Simulation summary

With PBE, we obtain for a sheet of Ga6Se5S a mixing enthalpy ΔH_mix with respect to GaSe and GaS in the same 2D structure of 2.201 meV atom⁻¹.
With PBE, we obtain for Al1 Co1 Fe1 Ga1 in P4mm a lattice parameter a of 2.875 Å and a lattice parameter c of 5.739 Å.
With PBE, we obtain for the (11-20) surface of CaHfNP in R3m (7.0 Å film) a calculated direct band gap of 1.042 eV.
With PBEsol, we obtain for the (11-20) facet of Ag3 Pd1 in P-6m2 (film thickness 8.5 Å) (remark: doubtful) a near-Fermi-level density of states (DOS, window half-width ≈ 0.2 eV) of 0.549 states/eV per atom.
Calculations on the (0001) facet of rh-indium sesquioxide (film thickness 7.2 Å) with LDA yield a mean nearest-neighbour (NN) spacing of 2.041 Å, a separation of the film's two opposite outermost atomic planes of 4.836 Å and a minimum distance between any two atoms of 1.967 Å.
With MACE-MPA-0 (machine-learned potential), we obtain for TaVC in P3m1 a polycrystalline shear modulus in the Voigt-Reuss-Hill approximation of 103.0 GPa, a Hill-averaged Young's modulus of 271.3 GPa, a second-order elastic constant C11 of 412.3 GPa, a second-order elastic constant C12 of 141.1 GPa, a second-order elastic constant C13 of 168.6 GPa and a second-order elastic constant C33 of 454.5 GPa.
Calculations on In1 N4 Sc1 Y2 in C2/m with PBEsol yield a mean atomic volume of 13.1 A^3/atom.
Calculations on oxygen-site nitrogen (N(O)) (4-fold site) in O4 Si1 Sn1 in Cmmm (with 25% nitrogen) with r²SCAN yield a M_tot per cell of 1 μB.
Calculations on the (110) facet of rutile-type silicon dioxide (film thickness 8.8 Å) with PBE+D3(BJ) yield an ionization energy of 7.55 eV. As measured, SiO2 (amorphous) has an ionisation energy of 9.4 eV.
With LDA, we obtain for a 2D sheet of rhombohedral tungsten disulphide (3-layer stack) (remark: doubtful) a m_e* of 0.30 m_e.
With PW91, we obtain for SnSi4C3Ge2 in P3m1 (remark: doubtful: it includes the strain energy of another functional's geometry) an E_form of 0.40 eV per atom.
With HSE06, we obtain for the (100) surface of Ca4P2O in I4/mmm (4.5 Å film) a calculated direct band gap of 1.552 eV.
Calculations on tungsten-site vanadium (next to 3 S and 3 Se) in Nb2 S5 Se3 W2 in P3m1 (with 25% vanadium) with PBE+D3(BJ) yield a lattice parameter a of 3.270 Å, a lattice parameter c of 24.47 Å, an average bond length at the dopant site (6 nearest neighbors) of 2.427 Å and a ΔV/V (per-atom volumes) of -0.299 %.
Calculations on Mg2 S3 Te1 Zn2 in Amm2 with LDA yield an E_form of -0.97 eV per atom.
Calculations on Ge2 N4 Si1 in I-42d with LDA yield a calculated largest energy gap near the Fermi level of 2.675 eV and a calculated electronic gap between occupied and empty levels of 2.675 eV.
With PBE, we obtain for a neutral missing oxygen atom (v(O)) in delafossite silver nickel oxide in R-3m (28-atom host supercell) a near-Fermi-level density of states (DOS, window half-width ≈ 0.4 eV) of 0.424 states/eV per atom, an electron spin polarization in an energy window around E_F of 39.56 %, a M_tot per cell of 6.316 μB and a maximum spin magnetic moment on a single atom of 0.833 μB.
Calculations on the (11-20) facet of Al1 Ga2 In1 Sb4 in R3m (film thickness 11.0 Å) with PBE+D3(BJ) yield a CBM depth below vacuum of 4.00 eV.
Calculations on lead-site copper (Cu(Pb)) in O6 Pb2 Sc1 Ta1 in Amm2 (1 out of 8) with PBEsol yield a lattice parameter a of 8.010 Å, a lattice parameter b of 5.703 Å, a lattice parameter c of 5.820 Å, an average bond length at the dopant site (3 nearest neighbors) of 2.011 Å and a ΔV/V (per-atom volumes) of -2.263 %.
With PBE, we obtain for the (110) facet of bcc elemental iron (film thickness 4.0 Å) a surface formation energy of 2.41 J m-2. In the lab, Fe (δ, Im-3m) shows a mean surface energy of 2.08 J/m² (at the melting point).
Calculations on Al1 As6 Ga5 in Cm with PET-OMat-S (machine-learned potential) yield a Debye temperature Θ_D from the average sound velocity of 326.9 K.
Calculations on O6 Sr2 Ti1 Zr1 in I4/m with vdW-DF yield a calculated electronic band gap of 2.76 eV.
With PET-OMAD-S+D3(BJ) (machine-learned potential), we obtain for the (11-20) surface of GaAl2As3 in P3m1 (6.0 Å film) a surface formation energy of 1.04 J m-2.
Calculations on Al1 B1 In2 P4 in Cm with PBEsol yield an average nearest-neighbor distance around In (CN = 4) of 2.502 Å.
With revPBE+D3(BJ), we obtain for a 2D sheet of vulcanite (copper(II) telluride) (2-layer stack) a workfunction of 4.34 eV.